DFT results

chalcopyrite copper gallium selenide, under biaxial strain of -1.6% in the (110) plane; DFT (PBEsol); onset of strong absorption (10 per μm): 1.553 eV; reflectance at 589 nm: 35.51 %; refractive index at 589 nm: 3.271; extinction coefficient at 589 nm: 1.431; refractive index at 193 nm: 2.038; extinction coefficient at 193 nm: 2.067 [observed: unstrained CuGaSe2 (I-42d): refractive index 2.97 (single crystal, at 810 nm)]
MgCu2GeTe4 in Amm2; DFT (PBEsol); density of states within about 0.4 eV of the Fermi level: 0.397 states/eV per atom; energy relative to the I-42m order: 48.87 meV/atom
GeTe in Pmma; mBEEF; reflectance at 589 nm: 26.36 %; refractive index at 589 nm: 3.063; extinction coefficient at 589 nm: 0.359; refractive index at 193 nm: 1.083; extinction coefficient at 193 nm: 1.947 [observed: GeTe (distorted rock-salt, R3m): refractive index 6 (electronic part, low-frequency (long-wavelength) limit)]
Sc2TaC2 in C2/c, -3% biaxial strain in the (001) plane, other dimensions held; HISS+SOC; density of states within about 0.2 eV of the Fermi level: 0.229 states/eV per atom; energy relative to the unstrained cell: 34.47 meV/atom; mean in-plane stress, positive in tension: -13.74 GPa